First-principles data

IrPSe [R3, rhombohedral] by HSE06+D3 -> formation energy per atom -0.91 eV per atom
SrFe2O3Cl2 [Immm] by r²SCAN+U -> formation energy per atom -1.71 eV per atom
Rb2ZrSe6 [P3, trigonal] by r²SCAN+rVV10 -> formation energy per atom -0.97 eV per atom
LiPr2S2F3 [Immm, orthorhombic] by DFT (r2SCAN) -> formation energy per atom -3.22 eV per atom
TaO [Pm-3m] by DFT (PBE) -> formation energy per atom -1.96 eV per atom
Na2CrF4 [P21/c, monoclinic] by DFT (PBE) -> formation energy per atom -2.53 eV per atom
molybdenum mononitride [P63/mmc, hexagonal] by DFT (r2SCAN) -> formation energy per atom -0.50 eV per atom; vs experiment: MoN (phase not stated): formation enthalpy -70 kJ/mol
Ca3Cd4Si2 [Cm, monoclinic] by DFT (r2SCAN) -> formation energy per atom -0.36 eV per atom
WRuSn [F-43m] by DFT (r2SCAN) -> formation energy per atom 0.10 eV per atom
BaCuSn [P63/mmc] by DFT (r2SCAN) -> formation energy per atom -0.44 eV per atom
(C4H8O2)(I2) [C2/m] by r²SCAN+D4 -> formation energy per atom -0.29 eV per atom
chromium(II) selenide [P4/nmm, tetragonal] by DFT (PBEsol) -> formation energy per atom -0.30 eV per atom
Na3SeS2 [P-62m, hexagonal] by r²SCAN+rVV10 -> formation energy per atom -0.98 eV per atom
KMoF4 [Cmcm, orthorhombic] by DFT (PBE) -> formation energy per atom -2.47 eV per atom
K2AgFeCl6 [P21/c, monoclinic] by r²SCAN+U+rVV10 -> formation energy per atom -1.49 eV per atom
cubic nickel oxide by DFT (r2SCAN) -> formation energy per atom -1.17 eV per atom; vs experiment: formation enthalpy -244 kJ/mol (298 K)
LiGa2S2Br [P3m1, trigonal] by DFT (r2SCAN) -> formation energy per atom -1.01 eV per atom
lithium iron(III) oxide [P-421m, tetragonal] by r²SCAN+U -> formation energy per atom -1.87 eV per atom; vs experiment: LiFeO2 (cubic, Fm-3m): formation enthalpy -769 kJ/mol (298 K)
K2NiBr6 [Fm-3m, cubic] by r²SCAN+rVV10 -> formation energy per atom -0.95 eV per atom
Pa2Mo2O11 [Pmm2, orthorhombic] by DFT (r2SCAN) -> formation energy per atom -2.82 eV per atom
Cu2Pd4ThO8 [I4/mmm, tetragonal] by DFT (r2SCAN) -> formation energy per atom -1.30 eV per atom
KLi3Zr2Br12 [C2, monoclinic] by DFT (r2SCAN) -> formation energy per atom -1.70 eV per atom
CsYSn2S6 [P63/mcm, hexagonal] by DFT (PBE) -> formation energy per atom -1.00 eV per atom
CaUF6 [P-6, hexagonal] by DFT (r2SCAN) -> formation energy per atom -4.11 eV per atom